Compound	System	Functional	Remark	Result
otherwise clean Si(001)-2×1 under −1.5% in-plane strain	reaction GeH3* → GeH2* + H* (decomposition of an adsorbed fragment; the group's H moves to a surface Si atom that is three or more bonds from its site, and its Ge atom bonds to a surface Si atom that is bonded to its site) at the two atoms of one dimer (Si-GeH3 and Si-H), 2.29 nm² supercell	RPBE//r²SCAN+rVV10	r2SCAN+rVV10 missed its lab check on barriers; a bare dimer is flat rather than buckled in some state; a lower path may exist; its electronic state is in doubt; other bonds change too; the path was followed in a higher electronic state	reaction barrier 0.89 eV; reverse activation barrier Ea(rev) 0.54 eV; max(Ej − Ei) over all states i and later states j of the reaction path 0.89 eV
otherwise H-saturated Si(001)(2×1)	reaction F* + H* → HF(g) (recombinative desorption) at neighbouring atoms of two dimers in one row (Ge-F and Ge-H), 2.36 nm² supercell	HSE06-D3(BJ)//r²SCAN+rVV10 with a CCSD(T) cluster correction	r2SCAN+rVV10 missed its lab check on barriers; a state with two lone dangling bonds may have a lower, spin-polarized form	reaction barrier 2.10 eV; barrier for the back reaction of the adsorbed products 0.28 eV
SiO2(101) (α-cristobalite, 4.9 single silanols/nm²)	reaction O-SiH(NMe2)2* + NH2 → O-SiH(NMe2)(NMeCH2)* + NH3 (hydrogen abstraction by a radical; following O-H* + SiH(NMe2)3 → O-SiH(NMe2)2* + HNMe2; the grafted Si is bonded to one O of the surface), cell area 1.63 nm²	r²SCAN+rVV10	not checked against measurements; depends by tenths of an eV on whether the radical is hydrogen-bonded; depends on whether the radical takes a hydrogen bond	energy barrier relative to the adsorbed reactants 0.16 eV; barrier height measured from the separated reactants -0.08 eV; transition-state energy relative to the adsorbed products 0.78 eV; effective barrier with desorption included (largest climb from any state to a later one along the reaction path) 0.17 eV
hydroxylated α-Al2O3(0001), with 15.3 bridging OH per nm²	etch step *Al + *OH + HCl(g) + H2O(g) → *Al-Cl + H2O(g) + H2O(g) (HCl turning OH into H2O, with H2O as the proton's relay), 1.37 nm² cell	RPBE//r²SCAN+rVV10	not checked against measurements; a barrierless path may exist; a higher saddle may lie on the way; a lower path may exist; the saddle covers only a later part of the step; the saddle may be that of another motion	energy barrier from the start of the reaction path 0.51 eV; ETS − E_separated reactants -0.07 eV; overall activation energy with desorption included, taken as the largest climb from any state to a later one 0.93 eV
amorphous HfO2 with 6.7 OH per nm²	reaction O-[C6H11]* + Ru(EtCp)2 → O-Ru(EtCp)* + [C6H11]EtCp (Ru(EtCp)2 = bis(ethylcyclopentadienyl)ruthenium) at a full inhibitor layer of 3-hexyne (bound by hexyne + H* → C6H11*; 2.5 per nm²), less one molecule per cell,, 1.19 nm² cell	r²SCAN+rVV10	not checked against measurements; crowded by its periodic images; one patch of a glass that a learned potential made	activation energy from the adsorbed state 3.44 eV
clean platinum (111) surface	reaction butanal → C4H7O* + H* (by C-H scission), surface cell area 1.07 nm²	rev-vdW-DF2//r²SCAN+rVV10	r2SCAN+rVV10 missed its lab check on barriers; its electronic state is in doubt	activation energy from the adsorbed state 0.11 eV; energy of the transition state with respect to the separated reactants -0.53 eV